Q: What does PBEsol give for Ge2LuSc (Pm, monoclinic)?
A: The bulk modulus is 95 GPa.

Q: What does r2SCAN give for Al2Cu9In (Immm, orthorhombic)?
A: The bulk modulus is 142 GPa.

Task: estimate the CHGNet 0.3.0 (machine-learned potential) result for BaFeNiO8P2 (R3, rhombohedral).
Answer: bulk modulus 57 GPa

Q: What does r2SCAN+D3(BJ) give for InGaAl2Se6 (Cm)?
A: The bulk modulus is 36 GPa.

Task: estimate the PET-OMat-S (machine-learned potential) result for Sc2Cu4Al5Ga (Cmmm).
Answer: bulk modulus 98 GPa

Task: estimate the PET-OMat-S (machine-learned potential) result for CCaPRu2 (Cmcm, orthorhombic).
Answer: bulk modulus 162 GPa

Task: estimate the r2SCAN result for MnPd4Pt (C2/m, monoclinic) (remark: not the ground state).
Answer: bulk modulus 182 GPa

Q: What does SevenNet-l3i5 (machine-learned potential) give for RbKSc2As2O (I4mm)?
A: The bulk modulus is 35 GPa.

Q: What does SevenNet-0 (machine-learned potential) give for PdSr2Zn (R3m, rhombohedral)?
A: The bulk modulus is 16 GPa.

Task: estimate the PET-OMat-S (machine-learned potential) result for Ba3Ca4PbTe8 (I4/mmm, tetragonal).
Answer: bulk modulus 33 GPa

Task: estimate the PET-OMAD-S (machine-learned potential) result for Sc2Ti6As3P (Amm2).
Answer: bulk modulus 121 GPa

Task: estimate the PBEsol result for Ga2Rh3V (P4/mmm, tetragonal).
Answer: bulk modulus 229 GPa